SrPdO(AsO₄) (#15) / r2SCAN meta-GGA / occupation n_4d per Pd atom 8.2 / band center ε_4d − E_VBM of occupied Pd states -2.59 eV / occupation n_4s per As atom 0.5 / band center ε_4s − E_VBM of occupied As states -8.69 eV / occupation n_4p per As atom 1.2 / band center ε_4p − E_VBM of occupied As states -5.03 eV
SrLaMnTiO₆ (#1) / r2SCAN+U / largest sphere-integrated spin magnetic moment 3.31 μ_B